First-principles data

| Crystal | Space group | System | Theory | Remark | Quadrupolar coupling constant C_Q of ¹¹⁵In [MHz] | Integrated spin magnetization in the atom's Voronoi volume [electrons] |
|---|---|---|---|---|---|---|
| bixbyite In₂O₃ | Ia3̄, cubic | indium vacancy, charge 0, spin 1/2, on the In site with 6 O at a mean 2.19 Å, about C2 symmetry, nucleus: In with 5 O at 2.09 to 2.19 Å, 2.51 Å from the atom with the most spin, mean of 2 alike | r2SCAN on HSE06 geometries | - | 278 | -0.001 |
| InGaZnO₄ | P2/m, monoclinic | defect pair of the zinc vacancy and an aluminum dopant on a zinc site, Ga and Zn ordered in rows, charge 0, spin 1/2, about C1 symmetry, nucleus: In with 6 O at 2.10 to 2.28 Å, 4.62 Å from the atom with the most spin | DD-PBE0 on HSE06 geometries | this charge is never the stable one | 221 | 0.000 |